First-principles data

formula & space group & system & theory & remark & result \\
\hline
the aqueous equilibrium [Fe(NH3)3(H2O)3]²⁺ + NH3 ⇌ [Fe(NH3)4(H2O)2]²⁺ + H2O & - & - & ωB97M-V/SMD//B3LYP-D4 with 12 explicit outer waters & this method missed its lab check; the method's mean absolute error on like measurements is 1.8 log units; a species may have a lower form & binding constant expressed as log10 K at 25 °C 2.0; standard Gibbs free energy change for the reaction at 25 °C -11.5 kJ mol⁻¹ \\
alpha-quartz SiO$_{2}$ & P3$_{2}$21 & S replacing O complexed with Ga replacing Si, charge -1, atom: S with 1 Si at 2.04 Å and 1 Ga at 2.20 Å, part of the defect & DFT (r2SCAN) & - & QTAIM atomic charge of S in the ground state -1.23 e \\
clean (110) facet of Mo & - & reaction MoO2Cl2 → MoO2Cl* + Cl* at a full inhibitor layer of acetic acid (bound by AcOH → C2H3O* + O* + ½ H2; 3.9 per nm²), less one molecule per cell,, cell footprint 1.54 nm², gas pressure set to 10 Pa & transition-state theory on rev-vdW-DF2//r2SCAN+rVV10 & not checked against measurements; the product can fall back, so it assumes a further step that takes 1 s; with estimated vibrations & log10 of the site-normalized net reaction rate in s⁻¹ at 250 °C, with competing channels neglected 4.2; log10 of the site-normalized net reaction rate in s⁻¹ at 400 °C, with competing channels neglected 3.9; log10 of the site-normalized net reaction rate in s⁻¹ at 550 °C, with competing channels neglected 2.6 \\
polar orthorhombic (Pca21) Hf0.5Zr0.5O2 with Er on 12.5% of the cation sites and compensating vacancies on 3.12% of the O sites & - & stress-free, one quasi-random Hf14Zr14Er4O62 cell, single domain, axis 1 the long one and 3 along the polarization as counted from fluorite & DFT (LDA) & not checked against measurements; functionals disagree widely & d$_{33}$ -1.9 pm/V; thin-film piezoelectric coefficient d33,f along c, substrate-clamped -1.79 pm/V \\
gas-phase dissociation MoO(acac)2 → MoO(acac) + acac & - & acac: acetylacetonato & B2GP-PLYP-D3(BJ)//ωB97X-D3(BJ) & not checked against measurements; a ground state's spin is unsure & BDE(0 K) 4.51 eV \\
Si & - & interstitial N atom complexed with a C substitutional, charge 0, C1 symmetry, local vibrational mode: the highest of 5 & DFT (r2SCAN) & - & harmonic ¹⁴N → ¹⁵N isotope shift for the defect N atom -21.3 cm^-1; Δω$_{harm}$ (²⁸Si→³⁰Si, one Si at 1.73 Å from defect N) -5.7 cm^-1 \\
surface reaction CH$_{3}$CH* + O* ⟶ CH$_{3}$C* + OH* on the Ru(10-11) slab & - & - & RPBE//rev-vdW-DF2 & - & barrier height from the separately adsorbed reactants 1.08 eV \\
alpha-Al2O3 & R-3c & Ag migration by the interstitial mechanism, path: the lowest for long-range travel within one plane, charge +1 & DFT (r2SCAN) & not checked against measurements & barrier height for migration 1.50 eV \\
4H-SiC & - & Pt replacing Si, hexagonal Si site, spin moment 3 μB in charge state -1 and 2 μB in charge state -2 & hybrid DFT (HSE06) & such values missed their lab check & relaxation energy in charge state -1, from the equilibrium geometry of charge state -2 0.26 eV; S$_{HR}$ in charge state -1, from the geometry of charge state -2 4.2; ħΩ (charge -1, -1/-2 configuration coordinate) 49 meV; relaxation energy in charge state -2, from the equilibrium geometry of charge state -1 0.26 eV; S$_{HR}$ in charge state -2, from the geometry of charge state -1 4.2; ħΩ (charge -2, -1/-2 configuration coordinate) 49 meV \\
amorphous InGaZnO4 & - & O atom (bonded to 1 In and 2 Ga; 2.62 Å from the defect) at interstitial H (charge +1; as a hydroxyl; nearest metals In at 2.4 Å, In at 2.6 Å, Ga at 2.9 Å, In at 3.0 Å and Ga at 3.1 Å) & DFT (r2SCAN) & such values missed their lab check; a learned potential made the glass; the sign means little, as η is near 1 & NQCC C_Q for ¹⁷O -4.37 MHz; EFG asymmetry parameter η 0.90 \\
Si nitride Si-N bond cleavage by F⁻ (Si(NH$_{2}$)F$_{2}$-NH$_{2}$ cluster, water as solvent) & - & with 3 extra explicit water molecules and 1 M etchant, via an associative route & DLPNO-CCSD(T)/CBS//B3LYP-D4 plus ωB97M-V/SMD solvation & this method missed its lab check; the change with temperature is unreliable; ωB97M-V's Si-N barriers are far below those from measured etch rates & lg(k/s⁻¹) per bond from Eyring theory at 80 °C and c(etchant) = 1 mol/L 1.9 \\
Co adsorbed on free-standing single-layer 2H-WS$_{2}$ & - & - & rev-vdW-DF2 & not checked against measurements & binding energy of the free neutral atom to the sheet (positive if bound) 2.51 eV \\
4-layer WSe$_{2}$ slab in the AbA-BcB-CaC-AcA configuration & - & stacking order: bottom → top, anions: uppercase & DFT (LDA) & not checked against measurements; the LDA lacks long-range dispersion & interlayer binding energy per van der Waals gap 12.80 meV Å⁻² \\
thermal ALD of CoAl on Al/Co-terminated CoAl(110) using CoH(PF$_{3}$)$_{4}$ and then Al(CH$_{3}$)$_{3}$ & - & doses: 10 Pa for 2 s then 100 Pa for 10 s, with 5 s purges & a mean-field microkinetic model on rev-vdW-DF2 (worse than guessing on published processes) & this model missed its lab check; growth from the precursor alone may be false; no growth of CoAl, with solid AlF3 favoured; that may be false, as this functional puts deposition too far uphill; not yet steady & net Al gain per ALD cycle at a substrate temperature of 200 °C 0.00 atoms/nm²; net Co gain per ALD cycle at a substrate temperature of 200 °C 0.0084 atoms/nm² \\
gas-phase reaction ZnH(NEtMe) → ZnH2 + MeN=CHMe & - & - & CCSD(T)//PBE0-D3(BJ) & not checked against measurements & ΔH‡ (298 K), one step 160.0 kJ mol⁻¹ \\
CrB-type TaB & - & (100) single crystal, transport along [001], fully diffuse surface scattering (p = 0) & r2SCAN + a Boltzmann size-effect model & not checked against measurements; its bulk resistivity comes from a calculation that missed its lab check & film resistivity ρ at t = 5 nm, T = 295 K 20.8 μΩ·cm; film resistivity ρ at t = 10 nm, T = 295 K 14.7 μΩ·cm; film resistivity ρ at t = 20 nm, T = 295 K 11.2 μΩ·cm \\
beta-Si$_{3}$N$_{4}$ & - & Hf replacing Si, net spin moment: 1 μB for charge -1, 0 μB for charge -2 & HISS & such values missed their lab check & emission linewidth at 0 K for hole capture by the -2 charge state 0.79 eV \\
amorphous HfO$_{2}$ bearing 6.7 OH groups per square nanometer & - & surface Hf atom (bonded to 7 O; 2.6 Å below the adsorbate-free surface's top heavy atom) beside intact adsorbed Hf(NMe2)4, adsorption density 0.84 nm⁻² & PBEsol ΔSCF on r2SCAN+rVV10 geometries & its lab check passed, but had no case like this; one small patch, and a learned potential made the glass; its calibration, in a metal, may not carry over; at best metastable, as a reacted form is lower; a bond of the surface opens; less sure for a transition metal in a compound & Hf 4f7/2 BE (vs. E$_{vac}$ of the adsorbate-free surface, one-point calibration to experiment) 20.69 eV \\
product complex of the gas-phase protolysis Rh(Me-amd)(CO)2 + HI → RhI(CO)2 + HMe-amd & - & singlet; HMe-amd: N,N'-dimethylacetamidine, Me-amd: N,N'-dimethylacetamidinate & PBE0-D3(BJ)//ωB97X-D3(BJ) & not checked against measurements & H − H(separated reactants) at 298 K -170.9 kJ mol⁻¹ \\
SiClI* ⟶ SiI* + Cl* at the Ni-terminated (100) facet of δ-phase Ni$_{2}$Si (lattice constants b < a < c) & - & - & RPBE//rev-vdW-DF2 & not checked against measurements; an adsorbate has partly split; a bond is so stretched that an adsorbate may be little more than its pieces & Δ$_{r}$E for separately adsorbed species 0.25 eV \\
an isolated pair of neutral N and Mg atoms & - & lowest electronic state found, relative to the separate atoms & scalar-relativistic LDA & not checked against measurements & pair potential V(r) at r = 1.3 Å 5.574 eV; pair potential V(r) at r = 1.4 Å 2.897 eV; pair potential V(r) at r = 1.5 Å 0.968 eV; pair potential V(r) at r = 1.6 Å -0.171 eV; pair potential V(r) at r = 1.8 Å -1.044 eV; pair potential V(r) at r = 2 Å -1.248 eV \\
zinc-blende GaP & F-43m & Mo on Ga's site, charge -1, no free-carrier scattering, 1e20 defects/cm³ & HSE06 (partly with r2SCAN force constants) + T-matrix and Boltzmann transport & the same calculation in r2SCAN missed its lab check on dopants that give free carriers; the defect's scattering is probably a little low; from a small supercell, whose images affect the defect strongly & mean phonon-defect scattering rate τ⁻¹ at 0.5 THz from the force-constant perturbation V$_{K}$ alone 0.0023 ns⁻¹; mean phonon-defect scattering rate τ⁻¹ at 1 THz from the force-constant perturbation V$_{K}$ alone 0.036 ns⁻¹; mean phonon-defect scattering rate τ⁻¹ at 1.5 THz from the force-constant perturbation V$_{K}$ alone 0.21 ns⁻¹; mean phonon-defect scattering rate τ⁻¹ at 2 THz from the force-constant perturbation V$_{K}$ alone 1.2 ns⁻¹; mean phonon-defect scattering rate τ⁻¹ at 3 THz from the force-constant perturbation V$_{K}$ alone 19 ns⁻¹ \\
an interstitial N2 molecule in amorphous In-Zn oxide (In:Zn = 2:1) & - & at a site beside a void where it rests at charge 0 as an N2 molecule, with N bonded to no metal, and N bonded to no metal, Fermi level at the conduction band minimum, against N2 gas & DFT (r2SCAN) & a learned potential made the glass; not checked against measurements; without dispersion; one site in one model & E$_{f}$ (q = 0) 0.44 eV \\
gaseous SeMeCl & - & name: chloro(methyl)selenium & ωB97M-V//ωB97X-D3(BJ) & not checked against measurements & vertical ionization energy 8.85 eV; adiabatic ionisation energy 8.76 eV; adiabatic electron affinity 1.43 eV; anion VDE 2.94 eV \\
Al$_{2}$Cu & I4/mcm & bound O–vacancy pair, with the vacancy on the Al site,, O coordinated by 3 Al, vacancy formation energy included, O referenced to gas-phase O$_{2}$ and removed Al to elemental Al & r2SCAN+rVV10 on rescaled r2SCAN geometries & not checked against measurements & dissolution energy neglecting zero-point vibrations -2.97 eV; solution energy including r2SCAN zero-point energy -2.93 eV \\
free-standing 2H-MoS$_{2}$ monolayer with Nb at the S site & - & - & rev-vdW-DF2 & a lower bound, as the guest's own compounds aren't counted; not checked against measurements & ΔE$_{f}$, neutral charge state, Mo-rich, Nb supplied by bcc Nb 2.92 eV; ΔE$_{f}$, neutral charge state, S-rich, Nb supplied by bcc Nb 4.25 eV \\
gaseous RuI4⁺ & - & doublet, cation of: ruthenium tetraiodide & ωB97M-V//ωB97X-D3(BJ) & - & relative electronic energy of the quartet state (doublet = 0) 0.32 eV \\
amorphous In$_{2}$O$_{3}$ (a-In$_{2}$O$_{3}$) & - & In atom (neighbours O at 2.04, 2.08, 2.19, 2.19 and 2.33 Å; nearest metal In at 3.17 Å; 2.91 Å from the defect) at interstitial H (charge +1; as a hydroxyl; nearest metals In at 2.6 Å, In at 2.8 Å, In at 2.9 Å, In at 3.2 Å and In at 3.3 Å) & LAK ΔSCF on r2SCAN geometries & not checked against measurements; a learned potential made the glass; without the cell's charged background, about 0.2 eV higher per unit of positive charge & In 3d core-level binding energy shift relative to the In average in the defect-free film 0.08 eV \\
ferroelectric o-phase (Pca21) Hf$_{0.5}$Zr$_{0.5}$O$_{2}$ (001) layer between two grounded W (110) contacts & - & 8 cation planes thick, ordered alloy, bcc W strained to fit the film, abrupt single-domain model, polarization counted from cubic fluorite, with 1/2 N added for each outermost cation at its top interface, polarized toward the top interface, planes counted from the interface that the polarization points away from & r2SCAN+rVV10 & not checked against measurements & local density of states at the Fermi energy in cation plane 7 0.0052 per eV per cation; local density of states at the Fermi energy in cation plane 8 0.099 per eV per cation \\
perovskite BaTiO$_{3}$:Hf (7 Hf_Ti per 8 f.u.) & - & single SQS realization in space group P4/m, no external stress, a ≤ b ≤ c in the pseudocubic frame & DFT (PBEsol) & not checked against measurements; its symmetry isn't settled & length of lattice vector a 4.136 angstrom; unit-cell dimension b 4.136 angstrom; cell parameter along the c axis 4.138 angstrom; formula unit volume V$_{fu}$ 70.79 Å³; average cation–anion–cation bond angle between linked octahedra 178.3 deg \\
Ti(CH2)(CH3)Cp2 adsorbed on Si-terminated TiSi(210) (axes b < c < a) & - & - & RPBE//rev-vdW-DF2 & the same calculation in rev-vdW-DF2 missed its lab check & energy of formation from Ti(s), CH$_{4}$(g) and H$_{2}$(g) 13.94 eV \\
AlRu & Pm-3m & bound O–vacancy pair, with the vacancy on the Al site,, O coordination: 2 Al + 2 Ru, one Ru shifted from Ru site to Al site, includes vacancy creation, reference states: gaseous O$_{2}$ for O, pure element for removed Al & PBEsol on rescaled r2SCAN geometries & not checked against measurements & dissolution energy neglecting zero-point vibrations 2.06 eV; solution energy including r2SCAN zero-point energy 2.08 eV \\